{"compound": "wolframite-type NiMoO4", "space_group": "P2/c", "system": "at 5 GPa", "method": "GGA-PBEsol", "volume [Å³ per atom]": 10.0}
{"compound": "Co3 Nb1 Zn2", "space_group": "P4/mmm", "method": "r²SCAN", "density of states within about 0.2 eV of the Fermi level [states/eV per atom]": 0.802, "spin polarisation near the Fermi level [%]": -15.51, "largest spin moment on one atom [μB]": 1.682}